Computed values

Calculations on BaAu2O4 (I41/a) with r2SCAN+D3(BJ) yield a computed direct gap E_g,dir of 1.917 eV.
Calculations on ordered Sn0.25Si0.75O2 (Pmmm) (in the GeSi3O8 lattice) with DD-r2SCANH yield a computed electronic band gap of 8.30 eV.
With PET-OMAD-S (machine-learned potential), we obtain for ordered BeSn0.5Ge0.5SbAs (C2) (remark: without LO-TO splitting) a highest phonon wavenumber at q = 0 (without LO–TO splitting) of 517 cm^-1.
With HSE, we obtain for ZrPtPdZn (Imm2) (in the ZrPtNiZn lattice) a near-Fermi-level density of states (DOS, window half-width ≈ 0.2 eV) of 0.457 states/eV per atom and a ⟨v_F⟩ of 6.155 10⁵ m/s.
Calculations on LaYSnSe (R3m) with PET-MAD-S 1.6 (machine-learned potential) yield an atomic volume of 29.7 A^3/atom.
With r²SCAN, we obtain for SnSi5C6 (P3m1) ((0001) plane strained biaxially by -1.6%) a softest optical mode frequency at q = 0 (negative if unstable) of 96.74 cm^-1, an average κ_L at 300 K of 179.8 W m-1 K-1, a κ_L perpendicular to c at 300 K of 234.2 W m-1 K-1 and an orientation-averaged phonon thermal conductivity at 300 K for isotopically pure material of 226.3 W m-1 K-1.
With HSE06+D3(BJ), we obtain for Te2Se (R3m) an atomic volume of 28.3 A^3/atom.
Calculations on ScNiGa (P63/mmc) with SG4 yield an atomic volume of 15.3 A^3/atom.
With GGA-PBEsol, we obtain for In2Ga2AlAs5 (Imm2) an atomic volume of 24.8 A^3/atom.
With BEEF-vdW, we obtain for SrRuCoAs2 (I-4m2) a formation enthalpy of -0.60 eV per atom.
Calculations on K3Na6As2P (Immm) with r²SCAN yield a formation enthalpy of -0.48 eV per atom.
With r²SCAN, we obtain for Ba2ZrGeO6 (Fm-3m) (remark: doubtful: two programs disagree under PBEsol) a softest optical mode frequency at q = 0 (negative if unstable) of 131.9 cm^-1.